Computed values

Crystal; Space group; Case; Theory; Remark; Result; measured
InGaAlAs3; P3m1; (11-20) surface, 4.1 Å film; DFT (LDA); -; electron affinity 3.7 eV; -
Li4La2TlIn; No. 166; Si on the Tl site, substitution level 1/4; DFT-PBEsol; -; density of states within about 0.4 eV of the Fermi level 0.343 states/eV per atom; -
As2S3; P21/c; sheet, 1 layer; PBE+D3(BJ); -; ionization potential 5.8 eV; -
Hf2CN; No. 2; Ta on the Hf site (next to 2 C and 4 N), substitution level 1/16; DFT-r2SCAN; -; "lattice constant a 3.239 Å; lattice constant b 5.597 Å; lattice constant c 5.602 Å; mean distance from the doped site to its 6 nearest neighbours 2.264 Å; change in volume per atom -0.689 %"; -
HfTaNbC3; No. 107; Sn on the Nb site, substitution level 1/5; DFT-PBEsol; -; density of states within about 0.4 eV of the Fermi level 0.288 states/eV per atom; -
delta-TiN; -; (001) face, slab thickness = 10.5 Å; DFT-PBE; doubtful: it includes the strain energy of another functional's geometry; surface energy 1.1 J/m²; -
1T-SnSe2; P-3m1; sheet, 2 layers; PBE+D3(BJ); -; hole mass (harmonic mean over directions) 0.328 m_e; -
Li2La2Si2Ge; Cmc21; -; DFT-PBEsol; -; energy of mixing from Li2La2Ge3 and Li2La2Si3 in the Cmcm structure 16.47 meV/atom; -
AlGaSb2; No. 115; -; DFT-PBEsol; -; "shear modulus (Hill average) 29.91 GPa; Young's modulus (Hill average) 75.51 GPa; energy of mixing from GaSb and AlSb in the F-43m structure 4.284 meV/atom; longitudinal speed of sound in a polycrystal 4.363 km/s"; -
HfZr; P-6m2; (11-20) surface, 16.1 Å film; DFT-PBE; -; work function 3.1 eV; -
Nb2WMo2; No. 166; (0001) face, slab thickness = 4.6 Å; DFT-r2SCAN; doubtful: it includes the strain energy of another functional's geometry; surface energy 3.3 J/m²; -
Pb2Ge2S3Te3; No. 8; -; optB88-vdW; doubtful: it includes the strain energy of another functional's geometry; formation energy -0.2 eV per atom; -
claudetite (As2O3); P21/c; -; PBE+D3; doubtful: it includes the strain energy of another functional's geometry; formation energy -1.2 eV per atom; formation enthalpy = -156.2 kcal/mol (claudetite, single crystal, 298 K)
InAlN2; No. 31; (100) face, slab thickness = 9.9 Å; DFT-PBEsol; -; "mean distance to the nearest neighbour 1.918 Å; distance between the film's outermost nuclei 8.646 Å; shortest distance between two atoms 1.789 Å"; -
HfSnO4; No. 109; -; HSE06@PBE; -; calculated smallest direct gap 4.086 eV; -
RuFe2Ni; No. 123; (110) face, slab thickness = 6.3 Å; DFT-r2SCAN; doubtful; work function 5.0 eV; -
KSbO2; C2/c; (001) surface, 4.6 Å film; DFT-HSE06; -; calculated band gap 3.3 eV; -
Ba2CuHgS4; No. 123; Bi on the Hg site, substitution level 1/4; DFT-PBEsol; doubtful; density of states within about 0.4 eV of the Fermi level 0.212 states/eV per atom; -
SnGeSi4; No. 44; (010) face, d_slab = 4.0 Å, hydrogen termination; DFT (LDA); -; ionization potential 4.9 eV; -
antifluorite Na2Se; -; (110) face, slab thickness = 9.7 Å; DFT-PBE; -; electron affinity 2.6 eV; -
NiCuAl2; P4/mmm; (110) surface, 6.2 Å film; DFT-PBE; -; "mean distance to the nearest neighbour 2.498 Å; distance between the film's outermost nuclei 4.273 Å; shortest distance between two atoms 2.415 Å"; -
monoclinic LiYO2; -; (010) face, slab thickness = 9.1 Å; HSE06@PBE; -; calculated smallest direct gap 4.416 eV; -
B2 CoFe; -; (110) face, slab thickness = 11.9 Å; DFT (LDA); -; "density of states within about 0.2 eV of the Fermi level 0.736 states/eV per atom; spin polarisation near the Fermi level -51.46 %; largest spin moment on one atom 2.813 μB"; -
YScO3; No. 11; (010) face, slab thickness = 3.7 Å; DFT-PBEsol; -; calculated smallest direct gap 3.736 eV; -